Task: estimate the r²SCAN result for rhombohedral BiCsSe2 [R-3m, no. 166] (on the lattice of SmCsSe2).
Answer: compression modulus 33 GPa

Task: estimate the r²SCAN result for cubic InCr4NiSe8 [F-43m, no. 216] (+0.75% uniaxial strain along [001]).
Answer: average volume per atom 21.3 Å^3/atom

Q: What does vdW-DF-C09 give for PdAu2Sn4 [R-3m]?
A: The DOS near E_F (about ±0.2 eV) is 0.424 states/eV per atom.

Task: estimate the HSE result for orthorhombic Hf2FePb [Cmcm, no. 63].
Answer: net magnetization 0.31 μ_B/atom

Q: What does HSE give for triclinic MgAg2GeSe4 [P1, no. 1]?
A: The formation energy from the elements is -0.56 eV per atom.

Task: estimate the r2SCAN+SOC result for hexagonal CrMoRu6 [P-6m2, no. 187] (+2% uniaxial strain along [11-20]).
Answer: DOS near E_F (about ±0.2 eV) 1.055 states/eV per atom

Q: What does rev-vdW-DF2 give for monoclinic SnBr2I2 [C2/c, no. 15] (at 1 GPa) (remark: doubtful)?
A: The electron effective mass m* is 0.53 m_e.

Task: estimate the rev-vdW-DF2 result for tetragonal OI2 [I41/amd, no. 141] (at 0.5 GPa).
Answer: average volume per atom 25.4 Å^3/atom

Q: What does r²SCAN give for monoclinic Fe2V2O7 [C2/c, no. 15]?
A: The DOS near E_F (about ±0.4 eV) is 0.376 states/eV per atom, the spin polarization P close to the Fermi level is -99.86 % and the highest spin moment of any atom is 3.641 Bohr magnetons.

Q: What does GGA-PBEsol give for tetragonal Na2TiWN4 [I-4, no. 82]?
A: The Hill-averaged shear modulus G_H is 35.73 GPa, the modulus of elasticity (Hill average) is 91.77 GPa, the C11 is 125.1 GPa, the C12 is 35.33 GPa and the C13 is 56.42 GPa.

Experimentally, unstrained Ti2Co (Fd-3m) has a band gap of 0 eV (a metal, no gap).
Q: What does HSE03 give for Ti2Co [I4/mmm] (+2.4% uniaxial strain along [110])?
A: The theoretical bandgap energy is 0.00 eV.

Task: estimate the HSEsol result for triclinic C9H11NS3 [P1, no. 1].
Answer: theoretical direct band gap 3.898 eV and reciprocal of the direction-averaged inverse hole effective mass 3.302 m_e

Task: estimate the GGA-PBEsol result for rhombohedral AlRhH6 [R-3m, no. 166].
Answer: average volume per atom 6.6 Å^3/atom

Q: What does optB88-vdW give for monoclinic In3Ga4SbAs6 [Cm, no. 8]?
A: The theoretical bandgap energy is 0.00 eV.

As measured, URh2Si2 (ThCr2Si2 type, I4/mmm) has an ordered moment of 2 μB (for U).
Task: estimate the GGA-PBEsol result for URh2Si2 [Fmmm].
Answer: DOS near E_F (about ±0.4 eV) 1.494 states/eV per atom and highest spin moment of any atom 1.692 Bohr magnetons

Q: What does LDA give for orthorhombic ZnSnO3 [Amm2, no. 38]?
A: The wavenumber of the lowest-lying optical phonon at the Brillouin zone centre (negative if imaginary) is -75.94 cm^-1.